Task: estimate the HSE06 result for trigonal KInW2O8 (P-3m1, #164).
Answer: calculated max. energy gap near EF 6.358 eV and calculated occupied-unoccupied gap 6.358 eV

Task: estimate the r2SCAN+rVV10 result for a neutral vacancy on the Sb sublattice in monoclinic CrMn2SbO6 (P2_1/c, #14) (40-site supercell) (remark: not the ground state).
Answer: calculated max. energy gap near EF 0.447 eV and calculated occupied-unoccupied gap 0.000 eV

Q: What does r2SCAN give for a Ni dopant on a Cr site in monoclinic HCrO2 (Pc, #7) (1 of 12 replaced)?
A: The calculated max. energy gap near EF is 1.982 eV and the calculated occupied-unoccupied gap is 0.017 eV.
Experiment gives HCrO2 (phase not stated) an optical gap of 3.0 eV (n-type inner layer of passive film on Cr, pH 8.5 buffer, photocurrent spectroscopy).

Q: What does GFN1-xTB (tight binding) give for a vanadium dopant on a Mo site in trigonal W2TiMoS8 (P3m1, #156) (1 of 4 replaced) (remark: doubtful: it relaxed to a cell whose proportions differ from the given one's by over 8%)?
A: The electronic DOS in a window of about ±0.4 eV centered on the Fermi energy is 0.402 states/eV per atom.